Simulation summary

CH3 adsorbed on the Si-terminated (112) surface of tetragonal WSi2 by optB88-vdW//rev-vdW-DF2 (remark: the same calculation in rev-vdW-DF2 missed its lab check) → adsorption energy E_ads (negative = bound) -2.87 eV, ΔE_form (ref. CH4(g) and H2(g)) -0.46 eV
surface-bound CH3NH2 on silicon-terminated TaSi2(10-12) by RPBE//rev-vdW-DF2 (remark: the same calculation in rev-vdW-DF2 missed its lab check) → adsorption energy E_ads (negative = bound) -0.43 eV, ΔE_form with CH4, NH3 and H2 gases as the energy reference 0.73 eV
AlHF2* on Mo(110) by rev-vdW-DF2 (remark: this method missed its lab check; a bond is so stretched that an adsorbate may be little more than its pieces) → adsorption energy E_ads (negative = bound) -2.43 eV, energy of formation from Al(s), HF(g) and H2(g) -4.64 eV
hexafluoroacetylacetone (enol) adsorbed on bare Ni(111), non-dissociative adsorption, θ = 1.20 nm⁻² by r2SCAN+rVV10 (remark: this method missed its lab check) → adsorption energy (negative if bound) -2.06 eV
ClF3 on alpha-cristobalite SiO2(101) bearing 4.9 surface Si-CH3 groups per nm², non-dissociative adsorption, θ = 0.61 nm⁻² by ωB97M-V//r2SCAN+rVV10 (remark: not checked against measurements; at best metastable, as a reacted form is lower in r2SCAN+rVV10) → adsorption energy (negative if bound) -0.36 eV
tBuCOOH adsorbed on bare Ru(0001), coverage 0.99 per nm², intact by vdW-DF2 (remark: the same calculation in r2SCAN+rVV10 missed its lab check) → adsorption energy (negative if bound) -0.79 eV
Ti(OiPr)4 adsorbed on amorphous HfO2 with 6.7 OH per nm², non-dissociative adsorption, θ = 0.42 nm⁻² by RPBE-D3//r2SCAN+rVV10 (remark: not checked against measurements; one small patch, and a learned potential made the glass) → adsorption energy (negative if bound) -1.88 eV
HNMe2 adsorbed on bare monoclinic ZrO2(-111), non-dissociative adsorption, θ = 0.75 nm⁻² by ωB97M-V//r2SCAN+rVV10 → adsorption energy (negative if bound) -1.63 eV
benzene adsorbed on fluorinated α-Al2O3(0001), with 15.3 bridging F per nm², non-dissociative adsorption, θ = 0.73 nm⁻² by RPBE-D3//r2SCAN+rVV10 (remark: not checked against measurements) → adsorption energy (negative if bound) -0.35 eV
O2 on the chlorinated rutile TiO2(110) surface carrying 2.6 terminal and 2.6 bridging Cl atoms per nm², non-dissociative adsorption, θ = 0.87 nm⁻² by RPBE-D3//r2SCAN+rVV10 (remark: not checked against measurements; depends on the slab's thickness) → adsorption energy (negative if bound) -0.08 eV
adsorbed cyclo[CH(SiCl3)CHCHCHCH] on the Ni-terminated δ-Ni2Si(100) surface (axes b < a < c) by RPBE//rev-vdW-DF2 (remark: the same calculation in rev-vdW-DF2 missed its lab check) → adsorption energy E_ads (negative = bound) -0.82 eV, formation energy (gas-phase reference states: HCl, SiH4, CH4, H2) 3.69 eV
HfF4 adsorbed on W(110), with half a layer of O in threefold hollows (2×1), coverage 0.88 per nm², intact by rev-vdW-DF2 (remark: not checked against measurements) → adsorption energy (negative if bound) -1.27 eV
Ti(OMe)4 adsorbed on bare Co(0001), non-dissociative adsorption, θ = 0.68 nm⁻² by rev-vdW-DF2 (remark: the same calculation in r2SCAN+rVV10 missed its lab check; counts from the monomer, though the vapour can be largely dimers) → adsorption energy (negative if bound) -1.56 eV
HfCl4 adsorbed on bare tetragonal W2N(001), of the β-Mo2N type, coverage 0.68 per nm², intact by rev-vdW-DF2 (remark: the same calculation in r2SCAN+rVV10 missed its lab check; the surface is metastable, as it has a lower form) → adsorption energy (negative if bound) -4.14 eV
Zr(NEtMe)4 adsorbed on fluorinated wurtzite ZnO(10-10), with 11.9 F per nm², non-dissociative adsorption, θ = 0.50 nm⁻² by rev-vdW-DF2//r2SCAN+rVV10 (remark: not checked against measurements; the surface is metastable, as it has a lower form; a bond of the surface opens) → adsorption energy (negative if bound) -2.56 eV
NH2 on GaN(0001) with the top Ga atoms 75% OH- and 25% H2O-covered, non-dissociative adsorption, θ = 0.95 nm⁻² by RPBE-D3//r2SCAN+rVV10 (remark: not checked against measurements; the slab has an unscreened polarization field; the surface is metastable, as it has a lower form) → adsorption energy (negative if bound) -0.32 eV